TASK gives As-on-In defect near the interface of Al$_{2}$O$_{3}$ on an In-terminated InAs(001) substrate (6.8 Å into the InAs from interface 1, the upper cation-terminated (001) face of InAs against Al2O3, at a site bonded to 4 As) (remark: one site in one model; shallow levels aren't counted) a stable charge with the Fermi level at the VBM of InAs of 2 e and a stable charge with the Fermi level at the CBM of InAs of 0.00 e.